DFT results

* CaBi$_2$O$_4$ in Fdd2, (010) facet, 14.9 Å slab: SOGGA electron affinity 2.68 eV
* C$_3$NH$_5$Br, two-dimensional (2D) nanosheet: DFT-HSE06 electron affinity 2.48 eV
* GeHfO$_3$ in R3m, (11$\bar{2}$0) facet, 5.8 Å slab: DFT-HSE06 electron affinity 2.29 eV
* MgCd$_3$Zn$_2$S$_6$, slab model of the (10$\bar{1}$0) surface, ~12 Å thick ({11-20} of the parent hexagonal lattice): TM electron affinity 3.90 eV
* Ba$_2$CaUO$_6$ in P2$_1$/c, (010) facet, 12.2 Å slab: r2SCAN+D3(BJ) electron affinity 3.29 eV
* SiAs, sheet: DFT-PBEsol electron affinity 3.77 eV
* ordered GaTe$_{0.5}$S$_{0.5}$ in C2/m, two-dimensional (2D) nanosheet, 2 layers thick: HSE06+D3 electron affinity 3.86 eV
* InBiSe2 in R3m, (11-20) surface, 4.2 Å film: DFT-r2SCAN electron affinity 3.18 eV